rock-salt BiSc (No. 225) | PBE | cell volume per atom 27.5 Å^3/atom
TaTiRu2 (P4/mmm) | PBE | electronic density of states near the Fermi level (within about 0.2 eV) 0.824 states/eV per atom | ⟨v_F⟩ 3.076 10⁵ m/s
GaAuSbCl (No. 160), at p = 1.5 GPa | PBEsol | electronic density of states near the Fermi level (within about 0.2 eV) 0.482 states/eV per atom | ⟨v_F⟩ 5.870 10⁵ m/s
Al3NiRhIr (No. 99) | PET-OMat-S (machine-learned potential) | stiffness matrix element C44 114.9 GPa | Poisson's ratio (Voigt–Reuss–Hill average) 0.303 | speed of sound (longitudinal, polycrystalline) 5.763 km s⁻¹ | polycrystalline transverse sound velocity 3.062 km s⁻¹ | θ_D from elastic constants 432.1 K
Ni2Pt2IrSi4 (No. 156) | RPBE | electronic density of states near the Fermi level (within about 0.2 eV) 0.433 states/eV per atom
NbYO4 (No. 13), initial space group P2/c | PBE | ΔE_f -3.21 eV/atom
TaTiC (No. 156), at the lattice parameters of TiMoC | RPBE | calculated band gap 0.00 eV
ZnCd7Te8 (No. 156) | PBE+D3(BJ) | calculated band gap 0.76 eV
Pt9Fe2Mn (No. 123) | r2SCAN | total magnetic moment per atom 1.18 μB per atom
zinc-blende CdS (No. 216), +2% strain along [001], no Poisson relaxation | PBEsol | average nearest-neighbor distance 2.543 angstrom | shortest Cd–X distance (X in the first shell) 2.543 angstrom | longest Cd–neighbour distance in the first coordination sphere 2.543 angstrom
ZrO2 (P42/nmc), -2.4% biaxial strain in the (110) plane | GW (G0W0@PBE) | calculated minimum direct band gap 5.400 eV; vs measured: ZrO2 (tetragonal, P42/nmc): smallest direct gap 5.87 eV (film, nanostructure, 5 nm layers in Al2O3 nanolaminate, Al2O3 absorption subtracted, optical transmission and reflection)
ZnMg2O3 (No. 164), -1.5% strain along [0001], no Poisson relaxation | PBEsol | calculated minimum direct band gap 3.264 eV
Mn4DyGe8 (No. 139) | PBE | cell volume per atom 15.9 Å^3/atom
LaYGa2O6 (P4/mmm) | PW91 (remark: doubtful: it includes the strain energy of another functional's geometry) | ΔE_f -2.51 eV/atom
SnTiBiNaO6 (No. 146), -1% uniaxial strain parallel to [11-20] | PBEsol | cell volume per atom 12.2 Å^3/atom
WSr2TeO8 (No. 82) | PBE | m_e* 1.00 mₑ